First-principles data

Task: estimate the r2SCAN result for Co4Pt (space group Immm) (in the Co4Ni lattice).
Answer: lowest zone-center optical phonon frequency (negative if imaginary) 88.05 cm^-1

Task: estimate the MACE-MPA-0 (machine-learned potential) result for Ti6Ga2N (space group I4/mmm) (remark: doubtful).
Answer: lowest zone-center optical phonon frequency (negative if imaginary) 108.0 cm^-1

Q: What does HSE06+D3(BJ) give for C6N6O3 (space group P63/m) (under 2 GPa pressure)?
A: The lowest zone-center optical phonon frequency (negative if imaginary) is 74.02 cm^-1.

Task: estimate the rVV10 result for V4Si3GeS4 (space group I-42m).
Answer: lowest zone-center optical phonon frequency (negative if imaginary) 101.9 cm^-1

Task: estimate the r2SCAN result for GaInSSe (space group R3m) (remark: doubtful: the cell's symmetry or starting geometry may have kept it from a lower structure).
Answer: lowest zone-center optical phonon frequency (negative if imaginary) -39.98 cm^-1

Q: What does MACE-MPA-0 (machine-learned potential) give for Cd2HgSSe2 (space group P3m1)?
A: The lowest zone-center optical phonon frequency (negative if imaginary) is 24.54 cm^-1.

Q: What does r2SCAN give for TlMgBiBr6 (space group P312)?
A: The lowest zone-center optical phonon frequency (negative if imaginary) is 21.76 cm^-1.

Q: What does MACE-MPA-0 (machine-learned potential) give for Ta2VSi2Ge (space group Cmmm)?
A: The lowest zone-center optical phonon frequency (negative if imaginary) is -62.83 cm^-1.

Task: estimate the r2SCAN result for NaCuHgGeSSe3 (space group P1) (in the NaCuHgSnSSe3 lattice).
Answer: lowest zone-center optical phonon frequency (negative if imaginary) 30.09 cm^-1

Task: estimate the r2SCAN result for LiCaCoH6 (space group F-43m) (ε_biax = -2% in the (110) plane).
Answer: lowest zone-center optical phonon frequency (negative if imaginary) 162.8 cm^-1, average electronic part of the relative permittivity 4.023 and directionally averaged long-wavelength refractive index 2.006

Q: What does PBEsol give for Gd2MnCo2 (space group Immm)?
A: The lowest zone-center optical phonon frequency (negative if imaginary) is 96.94 cm^-1.

Task: estimate the PET-OMAD-S (machine-learned potential) result for PbGe3Si (space group Imm2).
Answer: lowest zone-center optical phonon frequency (negative if imaginary) 24.21 cm^-1

Task: estimate the N12 result for hcp Ru (under uniaxial strain of +3% in the [0001] direction, other dimensions fixed).
Answer: lowest zone-center optical phonon frequency (negative if imaginary) 178.7 cm^-1

Q: What does HSE06 give for KHBr2 (space group R-3m) (uniaxial [1-100] strain of -2.4%)?
A: The lowest zone-center optical phonon frequency (negative if imaginary) is 51.15 cm^-1.

Task: estimate the PET-MAD-S 1.6 (machine-learned potential) result for TaNbBi2 (space group Pmm2).
Answer: lowest zone-center optical phonon frequency (negative if imaginary) 41.85 cm^-1

Task: estimate the PET-MAD-S 1.6 (machine-learned potential) result for NbZrTa2Ge2 (space group I4mm).
Answer: lowest zone-center optical phonon frequency (negative if imaginary) 98.36 cm^-1

Task: estimate the PBEsol result for MgYPd2 (space group P4/mmm).
Answer: lowest zone-center optical phonon frequency (negative if imaginary) 101.8 cm^-1

Task: estimate the rev-vdW-DF2 result for SiTeS4 (space group P2/m).
Answer: lowest zone-center optical phonon frequency (negative if imaginary) 103.9 cm^-1

Task: estimate the PBEsol result for SrMg2TeO6 (space group R-3).
Answer: lowest zone-center optical phonon frequency (negative if imaginary) 104.5 cm^-1, average electronic part of the relative permittivity 3.484, directionally averaged long-wavelength refractive index 1.867 and double refraction (ne − no) 0.065

Q: What does PBEsol give for Be2Zn3Se4Te (space group R3m) (ε_biax = -1% in the (11-20) plane)?
A: The lowest zone-center optical phonon frequency (negative if imaginary) is 39.04 cm^-1.

Task: estimate the PBEsol result for Cu3Au-type MnNi3 (uniaxial [110] strain of +2%).
Answer: lowest zone-center optical phonon frequency (negative if imaginary) 210.4 cm^-1

Task: estimate the PBEsol result for PtS (space group P42/mmc) (+2% uniaxial strain along [100]).
Answer: lowest zone-center optical phonon frequency (negative if imaginary) 106.6 cm^-1, average lattice thermal conductivity at 300 K 63.41 W/(m K), 300 K lattice thermal conductivity (LTC) transverse to the c axis 64.27 W/(m K), lattice contribution to the c-axis thermal conductivity at 300 K 61.70 W/(m K) and mean phonon thermal conductivity κph at 300 K, excluding phonon-isotope scattering 65.99 W/(m K)

Q: What does PBEsol give for KScO2 (space group P4/nmm)?
A: The lowest zone-center optical phonon frequency (negative if imaginary) is 101.8 cm^-1, the average lattice thermal conductivity at 300 K is 5.276 W/(m K), the 300 K lattice thermal conductivity (LTC) transverse to the c axis is 6.202 W/(m K), the lattice contribution to the c-axis thermal conductivity at 300 K is 3.425 W/(m K) and the mean phonon thermal conductivity κph at 300 K, excluding phonon-isotope scattering is 5.296 W/(m K).

Task: estimate the PET-MAD-S 1.6 (machine-learned potential) result for GeSi9C2 (space group Pmm2).
Answer: lowest zone-center optical phonon frequency (negative if imaginary) 87.53 cm^-1